{"compound": "Rh₂Cr(010) slab", "space_group": "Cmcm", "system": "20.5 Å film", "method": "r2SCAN", "surface energy γ [J/m2]": 3.02}
{"compound": "Ni₂PtMo", "space_group": "I4/mmm", "method": "HSE06", "density of states N(E) averaged over approximately E_F ± 0.4 eV [states/eV per atom]": 0.550}
{"compound": "Co5Pd", "space_group": "P-3m1", "system": "(11-20) surface, 7.6 Å film", "method": "r2SCAN", "surface energy γ [J/m2]": 2.15}
{"compound": "Na₂KSb(110) slab", "space_group": "Fm-3m", "system": "5.4 Å film", "method": "HSE06", "E_vac − E_VBM [eV]": 2.77}
{"compound": "AlZrSc", "space_group": "I4mm", "method": "HSE12s", "density of states N(E) averaged over approximately E_F ± 0.4 eV [states/eV per atom]": 0.588}
{"compound": "tolbachite (CuCl2)", "space_group": "C2/m", "system": "sheet, 2 layers", "method": "LDA", "electron affinity χ [eV]": 6.55}
{"compound": "CoAuSn2", "space_group": "P-3m1", "system": "Ni substituting for Co, 1 in 9", "method": "r2SCAN+rVV10", "remark": "doubtful: it includes the strain energy of another functional's geometry", "energy of substitution [eV]": -0.66}
{"compound": "A15 InNb₃", "system": "point defect Cr(Nb), 1 in 24", "method": "HSE03", "density of states N(E) averaged over approximately E_F ± 0.4 eV [states/eV per atom]": 0.878, "spin polarisation near the Fermi level [%]": -1.47, "maximum site-projected spin moment [μ_B]": 3.844}
{"compound": "Ga₅MoSc₂(100) slab", "space_group": "I4mm", "system": "15.3 Å film", "method": "PBEsol", "surface energy γ [J/m2]": 1.45}
{"compound": "Pt₂BaP₃", "space_group": "P2₁/c", "method": "PET-OMat-S (machine-learned potential)", "volume per atom [Å^3/atom]": 23.1}
{"compound": "Hf5CN4", "space_group": "C2/m", "system": "(100) surface, 18.5 Å film", "method": "HSEsol", "computed bandgap energy [eV]": 0.00}
{"compound": "Cu₂Ba₃O₆(101) slab", "space_group": "I4/mmm", "system": "3.8 Å film", "method": "PBEsol", "computed bandgap energy [eV]": 0.00}
{"compound": "SiGe₄C₃", "space_group": "I-42m", "method": "PET-OMAD-S+D3(BJ) (machine-learned potential)", "K_0 [GPa]": 145}
{"compound": "CuAgSr(11-20) slab", "space_group": "P-6m2", "system": "8.9 Å film", "method": "HSE06", "density of states N(E) averaged over approximately E_F ± 0.2 eV [states/eV per atom]": 0.415}
{"compound": "Al₂Ga₃N₂P₃", "space_group": "I-4m2", "system": "neutral point defect Liᵢ, 50-atom cell, from the pure elements", "method": "r2SCAN+SOC", "remark": "doubtful: it includes the strain energy of another functional's geometry", "formation energy [eV]": -0.31}
{"compound": "Cu₂NiBa(11-20) slab", "space_group": "R3m", "system": "4.2 Å film", "method": "HSE06", "remark": "doubtful: it includes the strain energy of another functional's geometry", "surface energy γ [J/m2]": 0.81}